Computed values

Calculations on Br2Cu2HgI2 (space group No. 1) with TM (remark: doubtful: it includes the strain energy of another functional's geometry) yield a formation energy from the elements of -0.33 eV/atom.

With r2SCAN+D3(BJ), we obtain for CdHgTe4Zn2 (space group No. 82) a formation energy from the elements of -0.44 eV/atom.

Calculations on CuTi4 (space group No. 139) with PBEsol yield a formation energy from the elements of -0.05 eV/atom.

With RPA@r2SCAN, we obtain for AgGa2Ti (space group No. 123) a formation energy from the elements of -0.29 eV/atom.

With r2SCAN, we obtain for Mg4IrNiIn2 (space group P-6m2) a formation energy from the elements of -0.26 eV/atom.

With SevenNet-l3i5 (machine-learned potential), we obtain for AsIn2Sb (space group No. 8) a formation energy from the elements of -0.17 eV/atom.

Calculations on Al5As3Sb2 (space group No. 44) with PET-MAD-S 1.6 (machine-learned potential) yield a formation energy from the elements of -0.45 eV/atom.

Calculations on CsKPH (space group P3m1) with RPA@r2SCAN yield a formation energy from the elements of -0.38 eV/atom.

With r2SCAN, we obtain for LaNi4Zn2 (space group No. 139) a formation energy from the elements of -0.21 eV/atom.

With MACE-MPA-0 (machine-learned potential), we obtain for Mo6IrCu (space group Pm-3) a formation energy from the elements of 0.01 eV/atom.

With PBEsol, we obtain for Cd2SiO4 (space group I-42m) a formation energy from the elements of -1.85 eV/atom.

With HSE06, we obtain for GeInO3 (space group No. 162) a formation energy from the elements of -1.53 eV/atom.

Calculations on MoRhTaTi (space group No. 99) with optB88-vdW yield a formation energy from the elements of -0.46 eV/atom.

Calculations on IPSr2 (space group No. 164) with PBEsol yield a formation energy from the elements of -1.46 eV/atom.

Calculations on Au5Sn (space group No. 12) with r2SCAN yield a formation energy from the elements of 0.01 eV/atom. In the lab, Au5Sn (ζ′, hcp, R32) shows a formation enthalpy of -34.8 kJ/mol.

Calculations on H2SeTeTl2 (space group No. 2) with N12 (remark: doubtful: it includes the strain energy of another functional's geometry) yield a formation energy from the elements of -0.02 eV/atom.